First-principles data

r2SCAN+rVV10 predicts that Sn2GeO6 (space group P4_2/mnm) has a net magnetic moment of 0.0 μB/atom.

DFT (r2SCAN) predicts that Sr3La3Sc3Ge2SiO18 (space group P3) has a net magnetic moment of 0.0 μB/atom.

DFT (r2SCAN) gives Al2SF4 (space group P4_2/n) a net magnetic moment of 0.0 μB/atom.

DFT (r2SCAN) gives LiMg3VSi3P8 (space group P-4) a net magnetic moment of 0.0 μB/atom.